Al2PCl2Br (P2/m, #10) by LAK -> calculated direct band gap 2.520 eV
4H-SiC, input structure: variant 1 in space group P63mc by hybrid DFT (HSE06) -> calculated direct band gap 4.405 eV; vs experimental value: SiC (3C, F-43m): smallest direct gap 6.0 eV (298 K)